Calculated properties

antiparallel bilayer of H-WTe2 in AbA CbC stacking, site order: bottom to top, uppercase = anion by rev-vdW-DF2 (remark: not checked against measurements) => valence band maximum relative to the vacuum above -4.910 eV, conduction band minimum relative to the vacuum above -3.785 eV
AbA CaC AbA BcB AbA BcB-stacked 6-layer MoS2, site order: bottom to top, uppercase = anion by r2SCAN+rVV10 (remark: not checked against measurements) => valence band maximum relative to the vacuum above (at Γ) -5.540 eV, share of the valence band maximum on layer 1 from the bottom 1 %, share of the valence band maximum on layer 2 from the bottom 7 %, share of the valence band maximum on layer 3 from the bottom 25 %, share of the valence band maximum on layer 4 from the bottom 39 %, share of the valence band maximum on layer 5 from the bottom 23 %
heterobilayer with SnSe2 on top of polar CuBiP2Se6, √3×√3 SnSe2 on the Cu-free side of the 1×1 polar layer, rotated 30°, polar layer strained to match and polarized away from the interface by optB86b-vdW (remark: not checked against measurements) => valence band maximum relative to the vacuum above -6.089 eV, conduction band minimum relative to the vacuum above -5.324 eV
single GaSe-type AlSe layer on a single SnS2 layer in parallel orientation and AbC AbbA registry, sites labeled bottom to top, uppercase for anions and lowercase for cations, strained to the same lattice parameter by optB86b-vdW (remark: not checked against measurements) => valence band maximum relative to the vacuum above -5.972 eV, conduction band minimum relative to the vacuum above -5.301 eV
bilayer of BiTeBr (Te-Bi-Br from the bottom) in AbC AbC stacking, site order: bottom to top, uppercase = anion by r2SCAN+rVV10 (remark: not checked against measurements) => valence band maximum relative to the vacuum above (at 0.24 of the way from Γ to K) -6.752 eV, share of the valence band maximum on layer 1 from the bottom 5 %, share of the valence band maximum on layer 2 from the bottom 95 %, conduction band minimum relative to the vacuum above (at Γ) -5.556 eV, share of the conduction band minimum on layer 1 from the bottom 93 %, share of the conduction band minimum on layer 2 from the bottom 7 %
AbC AbC-stacked HfSSe/SnS2 heterobilayer with HfSSe on top, ordered Se-Hf-S from the bottom, sites labeled bottom to top, uppercase for anions and lowercase for cations, strained to the same lattice parameter by HSE06 on r2SCAN+rVV10 geometries (remark: not checked against measurements) => valence band maximum relative to the vacuum above (at Γ) -6.313 eV, share of the valence band maximum on layer 1 from the bottom 0.00 %, share of the valence band maximum on layer 2 from the bottom 100 %, conduction band minimum relative to the vacuum above (at M) -4.986 eV, share of the conduction band minimum on layer 1 from the bottom 55 %, share of the conduction band minimum on layer 2 from the bottom 45 %
monolayer GaSe-type AlSe on a polar monolayer of CuInP2Se6, √3×√3 on 1×1 cells, rotated by 30°, the polar layer strained to fit, the polar layer's dipole towards GaSe-type AlSe, which lies on its side with the Cu by optB86b-vdW (remark: not checked against measurements) => valence band maximum relative to the vacuum above -5.607 eV, conduction band minimum relative to the vacuum above -4.639 eV
bilayer of GaSe-type Ga2SSe (S-Ga-Ga-Se from the bottom) on H-MoTe2 in AbA BaaB stacking, sites labeled bottom to top, uppercase for anions and lowercase for cations, strained to the same lattice parameter by optB86b-vdW (remark: not checked against measurements) => valence band maximum relative to the vacuum above -4.898 eV, conduction band minimum relative to the vacuum above -3.909 eV
bilayer of BiTeCl (Te-Bi-Cl from the bottom) on BiTeCl (Cl-Bi-Te from the bottom) in AcB CaB stacking, site order: bottom to top, uppercase = anion by HSE06 on r2SCAN+rVV10 geometries (remark: not checked against measurements) => valence band maximum relative to the vacuum above (at Γ) -6.882 eV, share of the valence band maximum on layer 1 from the bottom 50 %, share of the valence band maximum on layer 2 from the bottom 50 %, conduction band minimum relative to the vacuum above (at Γ) -5.001 eV, share of the conduction band minimum on layer 1 from the bottom 54 %, share of the conduction band minimum on layer 2 from the bottom 46 %
SnSSe (S-Sn-Se upward) on PtSe2, AbC AcB stacked heterobilayer, sites labeled bottom to top, uppercase for anions and lowercase for cations, strained to the same lattice parameter by LDA (remark: not checked against measurements; rough, as the gap is nearly or fully closed) => valence band maximum relative to the vacuum above -5.347 eV, conduction band minimum relative to the vacuum above -5.350 eV
4-layer GaSe slab in the AbbA/BccB/CbbC/BaaB stacking order, site order: bottom to top, uppercase = anion by rev-vdW-DF2 (remark: not checked against measurements) => valence band maximum relative to the vacuum above -5.456 eV, conduction band minimum relative to the vacuum above -4.427 eV
ZrSSe (Se-Zr-S upward) on ZrS2, AbC BaC stacked heterobilayer, sites labeled bottom to top, uppercase for anions and lowercase for cations, strained to the same lattice parameter by r2SCAN+rVV10 (remark: not checked against measurements) => valence band maximum relative to the vacuum above (at Γ) -6.160 eV, share of the valence band maximum on layer 1 from the bottom 0.00 %, share of the valence band maximum on layer 2 from the bottom 100 %, conduction band minimum relative to the vacuum above (at M) -5.251 eV, share of the conduction band minimum on layer 1 from the bottom 96 %, share of the conduction band minimum on layer 2 from the bottom 4 %
MoSe2, 5 layers, stacking sequence AbA/BcB/CaC/AbA/CaC, site order: bottom to top, uppercase = anion by rev-vdW-DF2 with spin-orbit coupling (remark: not checked against measurements) => valence band maximum relative to the vacuum above (at Γ) -5.194 eV, share of the valence band maximum on layer 1 from the bottom 1 %, share of the valence band maximum on layer 2 from the bottom 8 %, share of the valence band maximum on layer 3 from the bottom 33 %, share of the valence band maximum on layer 4 from the bottom 46 %, share of the valence band maximum on layer 5 from the bottom 12 %
0°-aligned MgBr2 van der Waals bilayer with no lateral offset (AbC AbC), site order: bottom to top, uppercase = anion by rev-vdW-DF2 (remark: not checked against measurements) => valence band maximum relative to the vacuum above -7.488 eV, conduction band minimum relative to the vacuum above -2.946 eV
a bilayer of SnSSe (S-Sn-Se from the bottom) in AbC BcA stacking, sites lettered from the bottom, anions in capitals by rev-vdW-DF2 with spin-orbit coupling (remark: not checked against measurements) => valence band maximum relative to the vacuum above (at Γ) -5.765 eV, share of the valence band maximum on layer 1 from the bottom 100 %, share of the valence band maximum on layer 2 from the bottom 0.00 %, conduction band minimum relative to the vacuum above (at M) -5.440 eV, share of the conduction band minimum on layer 1 from the bottom 22 %, share of the conduction band minimum on layer 2 from the bottom 78 %
bilayer of H-MoSTe (S-Mo-Te from the bottom) on H-MoSTe (Te-Mo-S from the bottom) in AbA BcB stacking, site order: bottom to top, uppercase = anion by rev-vdW-DF2 (remark: not checked against measurements) => valence band maximum relative to the vacuum above -3.894 eV, conduction band minimum relative to the vacuum above -3.664 eV
bilayer of GaSe-type In2SSe (S-In-In-Se from the bottom) on InSe in AbbA BaaB stacking, sites labeled bottom to top, uppercase for anions and lowercase for cations, strained to the same lattice parameter by rev-vdW-DF2 with spin-orbit coupling (remark: not checked against measurements) => valence band maximum relative to the vacuum above (at 0.15 of the way from Γ to K) -5.813 eV, share of the valence band maximum on layer 1 from the bottom 58 %, share of the valence band maximum on layer 2 from the bottom 42 %, conduction band minimum relative to the vacuum above (at Γ) -4.818 eV, share of the conduction band minimum on layer 1 from the bottom 29 %, share of the conduction band minimum on layer 2 from the bottom 71 %
NbOI2-structured NbOI2 in the monolayer limit, biaxial strain of -1%, optimized from a polar starting geometry by LDA (remark: not checked against measurements; it has no polar well) => valence band maximum relative to the vacuum above -5.372 eV, conduction band minimum relative to the vacuum above -4.756 eV
an antiparallel bilayer of CdI2-type ZnI2 in AbC AcB stacking, sites lettered from the bottom, anions in capitals by rev-vdW-DF2 (remark: not checked against measurements) => valence band maximum relative to the vacuum above -6.170 eV, conduction band minimum relative to the vacuum above -4.380 eV
bilayer of GaSe-type GaInSe2 (Se-Ga-In-Se from the bottom) on ZrSe2 in AbC AbbA stacking, sites labeled bottom to top, uppercase for anions and lowercase for cations, strained to the same lattice parameter by rev-vdW-DF2 (remark: not checked against measurements) => valence band maximum relative to the vacuum above -6.095 eV, conduction band minimum relative to the vacuum above -5.525 eV
a parallel bilayer of WSi2N4 in AbBcBbA BcCaCcB stacking, at +2% biaxial strain, sites lettered from the bottom, anions in capitals by LDA (remark: not checked against measurements) => valence band maximum relative to the vacuum above -4.949 eV, conduction band minimum relative to the vacuum above -3.586 eV
antiparallel bilayer of GaSe-type AlS on GaS in AbbA CbbC stacking, sites labeled bottom to top, uppercase for anions and lowercase for cations, strained to the same lattice parameter by LDA (remark: not checked against measurements) => valence band maximum relative to the vacuum above -6.097 eV, conduction band minimum relative to the vacuum above -4.423 eV
AP-stacked heterobilayer of GaSe-structured InS over SnSe2 with the AbC AccA stacking sequence, sites labeled bottom to top, uppercase for anions and lowercase for cations, strained to the same lattice parameter by optB86b-vdW (remark: not checked against measurements) => valence band maximum relative to the vacuum above -6.153 eV, conduction band minimum relative to the vacuum above -5.414 eV
a parallel bilayer of MoSi2N4 in AbBcBbA BcCaCcB stacking, at -4% biaxial strain, sites lettered from the bottom, anions in capitals by rev-vdW-DF2 (remark: not checked against measurements) => valence band maximum relative to the vacuum above -6.001 eV, conduction band minimum relative to the vacuum above -3.389 eV
2D NbOCl2 (monolayer, NbOI2 prototype), ε = -2% along the M–O chain direction, halogen-bridged axis held fixed, relaxed from a polar initial structure by LDA (remark: not checked against measurements; it has no polar well) => valence band maximum relative to the vacuum above -6.145 eV, conduction band minimum relative to the vacuum above -5.524 eV
single-layer α-In2Se3-structured Al2SeTe2 with atomic planes Se/Al/Te/Al/Te from the bottom up, relaxation started from the polar configuration with the tetrahedral metal site below the octahedral one by LDA (remark: not checked against measurements; rough, as the gap is nearly or fully closed; another form is lower than the polar one) => valence band maximum relative to the vacuum above -5.384 eV, conduction band minimum relative to the vacuum above -5.275 eV
a parallel bilayer of MgI2 in AbC BcA stacking, sites lettered from the bottom, anions in capitals by optB86b-vdW (remark: not checked against measurements) => valence band maximum relative to the vacuum above -6.481 eV, conduction band minimum relative to the vacuum above -3.024 eV
parallel GaSe-type AlSe/PtSe2 heterobilayer (AlSe on top) in AbC/BccB stacking, sites labeled bottom to top, uppercase for anions and lowercase for cations, strained to the same lattice parameter by optB86b-vdW (remark: not checked against measurements) => valence band maximum relative to the vacuum above -5.519 eV, conduction band minimum relative to the vacuum above -4.317 eV
AbC AbC-stacked ZrSSe/SnSe2 heterobilayer with ZrSSe on top, ordered Se-Zr-S from the bottom, sites labeled bottom to top, uppercase for anions and lowercase for cations, strained to the same lattice parameter by optB86b-vdW (remark: not checked against measurements) => valence band maximum relative to the vacuum above -5.888 eV, conduction band minimum relative to the vacuum above -5.340 eV
AbbA BccB In2SSe homobilayer of GaSe-type layers, sequence S-In-In-Se / Se-In-In-S from the bottom up, site order: bottom to top, uppercase = anion by r2SCAN+rVV10 (remark: not checked against measurements) => valence band maximum relative to the vacuum above (at 0.19 of the way from Γ to K) -6.241 eV, share of the valence band maximum on layer 1 from the bottom 50 %, share of the valence band maximum on layer 2 from the bottom 50 %, conduction band minimum relative to the vacuum above (at Γ) -4.592 eV, share of the conduction band minimum on layer 1 from the bottom 49 %, share of the conduction band minimum on layer 2 from the bottom 51 %
parallel bilayer of CdI2-type CaCl2 in AbC BcA stacking, site order: bottom to top, uppercase = anion by HSE06 on r2SCAN+rVV10 geometries (remark: not checked against measurements) => valence band maximum relative to the vacuum above (at 0.19 of the way from Γ to K) -8.989 eV, share of the valence band maximum on layer 1 from the bottom 50 %, share of the valence band maximum on layer 2 from the bottom 50 %, conduction band minimum relative to the vacuum above (at M) -1.908 eV, share of the conduction band minimum on layer 1 from the bottom 50 %, share of the conduction band minimum on layer 2 from the bottom 50 %
bilayer of GaSe-type Ga2SSe (Se-Ga-Ga-S from the bottom) on SnS2 in AbC BccB stacking, sites labeled bottom to top, uppercase for anions and lowercase for cations, strained to the same lattice parameter by LDA (remark: not checked against measurements) => valence band maximum relative to the vacuum above -6.179 eV, conduction band minimum relative to the vacuum above -5.551 eV